- scandium-doped wurtzite AlN (50% of cation sites) with dopants filling consecutive basal planes in turn, no applied stress or strain, modeled with an Al24Sc24N48 cell: r2SCAN meta-GGA a-axis length 3.305 angstrom, lattice constant c 5.219 angstrom
- amorphous InGaZnO4 of low density (5.24 g/cm³), O atom (bonded to 1 In, 1 Ga and 1 Zn at 1.88 to 2.01 Å), defect-free, quenched sample 2: r2SCAN meta-GGA (remark: such values missed their lab check; a learned potential made the glass) C_Q (e²qQ/h) of ¹⁷O -4.50 MHz, EFG asymmetry parameter η 0.64
- elementary step HCOOH* → HCO* + OH* over Rh(111) in the presence of 3.0 preadsorbed CH2CHCH2 species per nm², simulation cell of 1.01 nm² in the surface plane: RPBE//rev-vdW-DF2 (remark: the reactant is unbound in this method, so this means little) Ea from the adsorbed reactant 0.59 eV
- Ru(0001)-p(2×2)-O (θ = 1/4, hcp sites), F atom (bonded to 2 Ru of the surface) of reacted CF2 (split into CF (on Ru) and F (on Ru)), adsorbed at an areal density of 0.99/nm²: r2SCAN on r2SCAN+rVV10 geometries (remark: other products may be lower) ground-state partial charge on F from Bader analysis -0.62 e, Q_Bader of F (final state, incl. core-hole charge) -0.03 e, Bader electrons gained by the adsorbate upon core-hole creation (overestimates the charge transfer) 0.46
- beta-Si3N4 (space group P6_3/m, hexagonal), C_N–C_Si complex, charge 0, Cs symmetry, local vibrational mode: the 3rd highest of 3, in a phonon gap: HSE06 at r2SCAN's lattice (remark: its lab check passed, but had no case like this; may lie within the host's longitudinal optical band) ν_harm 773 cm-1
- SiI3(a) → SiI2(a) + I(a) on the Si-terminated (10-12) face of NbSi2: harmonic transition-state theory on rev-vdW-DF2 (remark: this method missed its lab check on barriers) log10 k_fwd (s⁻¹) at 200 °C 11.8, log10 k_fwd (s⁻¹) at 300 °C 11.9, log10 k_fwd (s⁻¹) at 400 °C 12.0
- gas-phase dissociative ionization e⁻ + RhMe → Rh + CH3⁺ + 2 e⁻: CCSD(T)//ωB97X-D3(BJ) (remark: not checked against measurements; a ground state's spin is unsure; an atom's spin-orbit lowering may be too small) 0 K thermochemical limit for the reaction 12.18 eV
- 4H-SiC, point defect Rh_i, total magnetization (μB): 1 for q = 0, 0 for q = -1: HSE06 + one-dimensional multiphonon theory (remark: the carrier changes its orbital on the way; from an extrapolated curve; other routes probably dominate; depends on where the coupling is taken; such values missed their lab check badly, and real capture can be far faster) direct multiphonon hole capture cross-section at 300 K, charge state -1 2e-17 cm², direct multiphonon hole capture cross-section at 150 K, charge state -1 2.1e-17 cm², direct multiphonon hole capture cross-section at 450 K, charge state -1 2.9e-17 cm², hole capture coefficient Cp at 300 K by direct multiphonon capture, initial charge state -1 1.9e-10 cm³/s, local Arrhenius activation energy of the cross-section for capturing a hole at charge -1, near 300 K 0.01 eV
- gas-phase reaction SnMe3(OtBu) → SnMe3 + OtBu: ωB97M-V//PBE0-D3(BJ) (remark: not checked against measurements) bond dissociation enthalpy (BDE) at 298 K 348.3 kJ/mol, Gibbs energy change on reaction at 298 K and 1 bar 295 kJ/mol, Gibbs energy change on reaction at 500 K and 1 bar 256 kJ/mol, Gibbs energy change on reaction at 700 K and 1 bar 219 kJ/mol
- a-InGaZnO (In:Ga:Zn = 3:1:1), In atom (bonded to 6 O; to 5 O without the defect; 3.78 Å from the defect) at an O vacancy (charge +2; the missing O was bonded to 2 In, 1 Ga and 1 Zn; nearest metals Zn at 2.1 Å, In at 2.4 Å, Ga at 2.5 Å, In at 2.7 Å and Zn at 3.3 Å): LAK on r2SCAN geometries (remark: such values missed their lab check, which had only other elements; a learned potential made the glass; includes a lasting rearrangement of the glass) ¹¹⁵In C_Q 99 MHz
- neutral Ta atom interacting with a neutral W atom in vacuum, lowest electronic state found, positive when W carries the partial positive charge: scalar-relativistic r2SCAN μ(R = 1 Å) -0.97 D, μ(R = 1.1 Å) -1.04 D, μ(R = 1.2 Å) -1.02 D, μ(R = 1.3 Å) -0.92 D, μ(R = 1.4 Å) -0.80 D, μ(R = 1.5 Å) -0.71 D
- AlN(0001), with NH2 on three in four of the top Al atoms and NH3 on the rest, reaction N-H* + MoO2Cl2 → N-MoOCl2(OH)*, 1.00 nm² cell, gas at 10 Pa: transition-state theory on HSE06-D3(BJ)//r2SCAN+rVV10 (remark: r2SCAN+rVV10 missed its lab check on sticking probabilities; a higher saddle may lie on the way; includes a surface proton's move; other bonds change too; the polar slab has an unscreened field; the product can fall back, so it assumes a further step that takes 1 s; with estimated vibrations) base-10 logarithm of the per-site net rate in s⁻¹ at 150 °C, assuming no competing reactions 0.2, base-10 logarithm of the per-site net rate in s⁻¹ at 250 °C, assuming no competing reactions -2.7, base-10 logarithm of the per-site net rate in s⁻¹ at 350 °C, assuming no competing reactions -4.7, base-10 logarithm of the per-site net rate in s⁻¹ at 450 °C, assuming no competing reactions -6.1
- diamond cubic Si, Al_Si–N_Si complex, q = -1, S = 1/2, approximate Cs symmetry: PBEsol on HSE06 geometries N↑ − N↓ summed over all Al atoms 0.02 electrons, N↑ − N↓ summed over all N atoms 0.07 electrons, N↑ − N↓ summed over all Si atoms 0.91 electrons
- a-Ta2O5 with an OH site density of 4.7 sites/nm², reaction O-H* + HfCl4 → O-HfCl3* + HCl at a full inhibitor layer of bis(dimethylamino)dimethylsilane (bound by SiMe2(NMe2)2 + H* → SiC4H12N* + C2H7N; 3.1 per nm²), surface cell area 1.27 nm², p = 10 Pa: transition-state theory on ωB97M-V//r2SCAN+rVV10 (remark: not checked against measurements; an unconfirmed saddle; one patch of a glass that a learned potential made; the slab has a lower form; with estimated vibrations) activation energy of the reaction from the adsorbed state, from the local Arrhenius slope at 250 °C 0.93 eV, log10(k/s⁻¹) from the adsorbed state at 250 °C 1.8, log10 of the reaction probability per surface collision at 250 °C -11.1
- MoSi2(10-11) surface reaction MoOCl2* → MoOCl* + Cl* (hexagonal crystal structure, Si-terminated slab): harmonic transition-state theory on r2SCAN+rVV10//rev-vdW-DF2 (remark: the same calculation in rev-vdW-DF2 missed its lab check on barriers) log10 k_fwd (s⁻¹) at 200 °C 4.3, log10 k_fwd (s⁻¹) at 300 °C 5.8, log10 k_fwd (s⁻¹) at 400 °C 6.8, log10 of the backward rate constant in site⁻¹ s⁻¹ at 300 °C and unit coverages 5.2
- wurtzite GaN (space group P6_3mc, hexagonal), point defect O_i, total magnetic moment 1 μB for q = -1 and 0 μB for q = -2, metastable configuration at q = -1: r2SCAN meta-GGA (remark: one charge is never the lowest (negative U); this method missed its lab check) (-/2-) defect level above the top of the valence band 1.33 eV, (-/2-) defect level below the bottom of the conduction band 1.04 eV